DFT results

compound, space group, system, method, remark, result
MnAuZn2(110) surface, P4/mmm, 3.9 Å film, DFT-LDA, -, calculated energy gap 0.00 eV
ordered Hf0.5Zr0.5Si, Pmc2_1, -, PET-OMat-S (machine-learned potential), -, V/N 17.4 Å³ per atom
MgSnP2, I-42d, "(110) surface, 8.4 Å film", DFT (PBE), -, CBM depth below vacuum 4.31 eV
fcc Co(311) surface, -, 10.4 Å film, DFT (PBEsol), -, magnetization M 1.67 μB per atom
ordered GeS0.5Te0.5(010) surface, Cm, 8.1 Å film, DFT (PBE), -, IP 4.94 eV
FeCoB2(100) surface, Pmn2_1, 7.5 Å film, WC, doubtful: it includes the strain energy of another functional's geometry, γ_surf 3.46 J/m2
theta-Al2Cu, I4/mcm, "(101) surface, 5.6 Å film", DFT (PBEsol), -, electronic DOS in a window of about ±0.2 eV centered on the Fermi energy 0.318 states/eV per atom
Al2MnCu(110) surface, P4/mmm, 6.0 Å film, DFT (PBEsol), doubtful: it includes the strain energy of another functional's geometry, γ_surf 1.76 J/m2
Cd5Zn3S4Se4, Cm, -, r2SCAN meta-GGA, -, unit-cell parameter a 27.18 Å; cell length b 4.104 Å; lattice constant c 7.136 Å; conventional unit cell angle β 95.12 degrees
In4GaP4As, Cm, "(010) surface, 6.2 Å film", DFT (PBEsol), -, calculated minimum direct band gap 0.695 eV
cubic AlAs, -, "neutral native aluminum interstitial (Al_i), 54-atom cell, Al-rich", SevenNet-l3i5 (machine-learned potential), -, formation enthalpy 2.12 eV
PtPd5Si3(010) surface, Amm2, 11.1 Å film, DFT (PBEsol), -, electronic DOS in a window of about ±0.2 eV centered on the Fermi energy 0.270 states/eV per atom